Calculated properties

| crystal | symmetry | case | measured | method | remark | result |
|---|---|---|---|---|---|---|
| monoclinic AlSc₄InN₆ | C2/m, #12 | - | - | DFT-PBEsol | - | hole mass (harmonic mean over directions) 0.488 m_e |
| trigonal CsSbP₂O₈ | P-3, #147 | +1.6% strain along the [0001] axis, no transverse cell relaxation | - | optB88-vdW | - | hole mass (harmonic mean over directions) 2.618 m_e; energy relative to the unstrained cell 0.632 meV/atom; uniaxial stress, positive in tension 0.590 GPa |
| Ba₂SnGeS₄ | - | sheet | - | vdW-DF-cx | - | hole mass (harmonic mean over directions) 0.314 m_e |
| MgZnSe2 | Cm | +2.4% uniaxial strain along [001] | - | DFT (LDA) | - | hole mass (harmonic mean over directions) 0.335 m_e |
| CdZn4S5 | P3m1 | +2% biaxial strain in the (0001) plane, other dimensions held | - | DFT-r2SCAN | - | hole mass (harmonic mean over directions) 0.682 m_e; energy relative to the unstrained cell 7.683 meV/atom; mean in-plane stress, positive in tension 2.989 GPa |
| rhombohedral Cd₂AlIn₃O₈ | R-3m, #166 | (0001) in-plane biaxial strain of +2.4% | - | DFT (LDA) | doubtful | hole mass (harmonic mean over directions) 1.710 m_e |
| BiSbSeTe2 | - | sheet | - | PBE+D3(BJ) | - | hole mass (harmonic mean over directions) 0.283 m_e |
| rhombohedral Mg₂SnGeO₆ | R3, #146 | - | - | DFT-PBEsol | - | hole mass (harmonic mean over directions) 2.045 m_e |
| trigonal tellurium | P3₁21, #152 | +1% equibiaxial strain in (0001), other strain components zero | unstrained Te (P3121): hole mass = 0.19 m_e (density-of-states) | DFT-r2SCAN | - | hole mass (harmonic mean over directions) 0.306 m_e |
| rhombohedral InGa₄AlP₆ | R3, #146 | - | - | DFT-PBE | - | hole mass (harmonic mean over directions) 0.275 m_e |
| orthorhombic disilicon dinitride oxide | Cmc2₁, #36 | - | - | DFT-PBE | - | hole mass (harmonic mean over directions) 2.463 m_e |
| chlorargyrite (silver chloride) | - | shear strain of +4.5% between the [001] and [110] directions | - | PBE+D3 | doubtful | hole mass (harmonic mean over directions) 0.678 m_e |